DFT results

HfO2 (hafnium oxide) (space group Pca2_1), C-vacancy pair (C(O)–V(O)), charge +1, spin 1/2, on the O site with 4 Hf at a mean 2.18 Å and the O site with 4 Hf at a mean 2.18 Å, about C1 symmetry, nucleus: Hf with 6 O at 1.99 to 2.84 Å and 1 C at 2.15 Å, 2.15 Å from the atom with the most spin by DD-PBE0 on HSE06 geometries (remark: this charge is never the stable one; the electron may be partly the host's own) → N↑ − N↓ in the atom's Voronoi cell 0.005 electrons